Formula; Symmetry; Theory; Result
RbAgThTe3; #63; r2SCAN + SOC; "valence spin splitting 0.00 meV; valence spin splitting coefficient α 0.00 eV Å; conduction spin splitting 0.00 meV; conduction spin splitting coefficient α 0.00 eV Å"
La6Ge2Si; #71; DFT-r2SCAN; "unscreened plasma energy of free electrons 1.39 eV; least unscreened plasma energy over polarisations 1.21 eV; lowest plasmon 12.43 eV; plasmonic quality −ε1/ε2 at 633 nm 0.11; sunlight absorbed by an opaque piece 43 %; daylight through a 10 nm film 24 %"
La4Mg; I4/mmm; DFT-r2SCAN; "plasma frequency 3.02 eV; rms Fermi velocity 3.75 ×10⁵ m/s; resistivity times mean free path 21.6 ×10⁻¹⁶ Ω m²; lowest plasma frequency 2.28 eV; highest plasma frequency 3.33 eV; resistivity times mean free path along best axis 18.2 ×10⁻¹⁶ Ω m²"
In4CrCl6; #128; r2SCAN+U+rVV10; "largest spin moment within a sphere 3.44 μB; mean spin splitting in the top 1 eV of filled states 0.014 eV; mean spin splitting in the bottom 1 eV of empty states 0.001 eV; best other order less best altermagnet -0.1 meV per magnetic atom"